First-principles data

K4SeS4 in P-43m | DFT-PBE | formation energy: -0.7 eV per atom
boron arsenide in P6_3/mmc, No. 194, nanosheet, number of layers: 1 | rev-vdW-DF2 | formation energy: 0.5 eV per atom
α-magnesium chloride in R-3m, No. 166 | PET-MAD-S 1.6+D3(BJ) (machine-learned potential) | formation energy: -2.2 eV per atom [expt.: formation enthalpy = -641.83 kJ/mol (298 K)]
H5P3O10 in P-1, No. 2 | DFT-r2SCAN (remark: doubtful: it includes the strain energy of another functional's geometry) | formation energy: -1.7 eV per atom
Al3GaTe2Se2 in C2 | AM05 | formation energy: -0.2 eV per atom
Ni2PdPtSi4 in Pm, No. 6 | MACE-MPA-0 (machine-learned potential) | formation energy: -0.6 eV per atom
ordered CsSn0.5Ge0.5Br1.5Cl1.5 in Pmmm, No. 47 | PET-OMat-S (machine-learned potential) | formation energy: -1.4 eV per atom
Sn8AuPd in C222, No. 21 | DFT-r2SCAN (remark: doubtful: it includes the strain energy of another functional's geometry) | formation energy: -0.1 eV per atom
Co7Ir3 in P3m1, No. 156 | DFT (LDA) (remark: doubtful: it includes the strain energy of another functional's geometry) | formation energy: 0.1 eV per atom
2H-aluminum phosphide | DFT-PBE | formation energy: -0.6 eV per atom [expt.: AlP (F-43m): formation enthalpy = -160 kJ/mol]
CoCu2S4 in Imma | TPSS (remark: doubtful: it includes the strain energy of another functional's geometry) | formation energy: -0.2 eV per atom
HfSeTe in P3m1 | PET-MAD-S 1.6 (machine-learned potential) (remark: doubtful: it includes the strain energy of another functional's geometry) | formation energy: -1.2 eV per atom